Computed values

1. NpPO₄ (P2₁/c): r2SCAN meta-GGA calculated smallest direct band-gap energy E_g,dir 2.00 eV, calculated electronic band gap E_g with SOC included 1.82 eV
2. C₂H₂CaO₄ (calcium methanoate) (P4₃2₁2): HSE06 hybrid DFT calculated smallest direct band-gap energy E_g,dir 6.59 eV, calculated electronic band gap E_g with SOC included 6.49 eV
3. BeGeBr₄ (Cmcm): HSE06 hybrid DFT calculated smallest direct band-gap energy E_g,dir 4.03 eV, calculated electronic band gap E_g with SOC included 3.95 eV
4. BaLa2O4 (Cmcm): HSE06 hybrid DFT calculated smallest direct band-gap energy E_g,dir 4.06 eV, calculated electronic band gap E_g with SOC included 4.00 eV
5. Ca₅Co₃Si₄O₁₆ (P1̄): HSE06 hybrid DFT calculated smallest direct band-gap energy E_g,dir 4.72 eV
6. C₁₅H₁₀ClFO₂S (P1̄): r²SCAN+rVV10 calculated smallest direct band-gap energy E_g,dir 2.71 eV
7. Ra(NH₃)₂(BH₄)₂ (Pnc2): HSE06 hybrid DFT calculated smallest direct band-gap energy E_g,dir 6.89 eV, calculated electronic band gap E_g with SOC included 6.83 eV, calculated SOC-corrected minimum direct gap 6.83 eV
8. C₁₁H₉FN₂O₃ (P1̄): HSE06 hybrid DFT calculated smallest direct band-gap energy E_g,dir 4.42 eV, calculated electronic band gap E_g with SOC included 4.42 eV
9. NaTa(AsO₄)₂ (C2/m): HSE06 hybrid DFT calculated smallest direct band-gap energy E_g,dir 3.99 eV, calculated electronic band gap E_g with SOC included 3.97 eV, calculated SOC-corrected minimum direct gap 3.97 eV
10. Ce₂ONTe (I4̄m2): HSE06 hybrid DFT calculated smallest direct band-gap energy E_g,dir 0.41 eV
11. C₈H₈Cl₄N₄Pt (Cmce): HSE06 hybrid DFT calculated smallest direct band-gap energy E_g,dir 3.49 eV, calculated electronic band gap E_g with SOC included 3.46 eV, calculated SOC-corrected minimum direct gap 3.48 eV
12. GaRuSbO6 (P42nm): HSE06 hybrid DFT calculated smallest direct band-gap energy E_g,dir 2.44 eV